Calculated properties

* SrPb5Te6 (strontium lead telluride) (space group C2/m, no. 12): GGA-PBEsol hole effective mass (harmonic mean over directions) 0.193 m0
* HfRuSi (hafnium ruthenium silicide) (space group P-62m, no. 189): GGA-PBEsol electronic density of states near the Fermi level (within about 0.2 eV) 0.425 states/eV per atom
* intermetallic Ag2Ni (space group P-3m1, no. 164), in the Pt2Ni lattice: r²SCAN average nearest-neighbor distance ⟨d_NN⟩ 2.618 Å, mean distance between the silver site and the 12 closest atoms 2.736 Å
* VCr7 (space group I4/mmm): HISS electronic density of states near the Fermi level (within about 0.2 eV) 0.407 states/eV per atom